Computed values

At the r²SCAN level, Ni<sub>i</sub> in zinc blende ZnS (remark: a lower state may be missing) shows a number of unpaired electrons in the +2 charge state of 2, a number of unpaired electrons in the +1 charge state of 1, a number of unpaired electrons in the 0 charge state of 0.0, a m<sub>loc</sub>(Ni), q = +2, PAW-sphere projection of 1.31 Bohr magnetons and a m<sub>loc</sub>(Ni), q = +1, PAW-sphere projection of 0.78 Bohr magnetons. At the r2SCAN+rVV10 level, Zr on Al's site in Al4Sb3As (space group P-43m) (an ordered alloy) shows a number of unpaired electrons in the +1 charge state of 0.0 and a number of unpaired electrons in the 0 charge state of 1. According to r²SCAN, Al<sub>i</sub> in hexagonal La<sub>2</sub>O<sub>3</sub> (remark: the spin is unsure; a lower state may be missing) has a number of unpaired electrons in the +3 charge state of 0.0, a number of unpaired electrons in the +1 charge state of 0.0, a number of unpaired electrons in the 0 charge state of 1, a number of unpaired electrons in the -1 charge state of 0.0 and a m<sub>loc</sub>(Al), q = 0, PAW-sphere projection of 0.00 Bohr magnetons. According to r²SCAN, P<sub>Zn</sub> in MgZn<sub>3</sub>Se<sub>4</sub> (space group P-43m, no. 215) (alloy with an ordered atomic arrangement) has a number of unpaired electrons in the +3 charge state of 0.0, a number of unpaired electrons in the +2 charge state of 1, a number of unpaired electrons in the +1 charge state of 0.0, a number of unpaired electrons in the 0 charge state of 1, a number of unpaired electrons in the -1 charge state of 0.0 and a m<sub>loc</sub>(P), q = +2, PAW-sphere projection of 0.12 Bohr magnetons. According to r2SCAN+rVV10, Mg<sub>Al</sub> in Al<sub>2</sub>SbAs (space group P-4m2, no. 115) (alloy with an ordered atomic arrangement) has a number of unpaired electrons in the 0 charge state of 1 and a number of unpaired electrons in the -1 charge state of 0.0. At the r²SCAN level, Ba<sub>Al</sub> in CuAu-ordered GaAlAs<sub>2</sub> (alloy with an ordered atomic arrangement) shows a number of unpaired electrons in the 0 charge state of 1 and a number of unpaired electrons in the -1 charge state of 0.0.